Simulation summary

r2SCAN molecular dynamics run on O-substituted TiN(100) (2.8 O per nm² on N sites), initially bare, recoil ejection of TiO2 from the surface, outward-normal kick to the whole TiO2 group incl. shared ligands, 3 Ti-N and 8 O-Ti bonds to the surface, Ti 0.22 Å below the highest atom, 0.71 nm² cell, 0 K, one trajectory, 16.18 eV recoil finished: restoring force on the TiO2 group at t = 8.63 fs = 4.07 eV/Å, restoring force on the TiO2 group at t = 17.86 fs = 5.48 eV/Å, restoring force on the TiO2 group at t = 27.6 fs = 6.26 eV/Å, restoring force on the TiO2 group at t = 40.03 fs = 4.37 eV/Å, restoring force on the TiO2 group at t = 53.67 fs = 2.19 eV/Å, restoring force on the TiO2 group at t = 69.93 fs = 3.68 eV/Å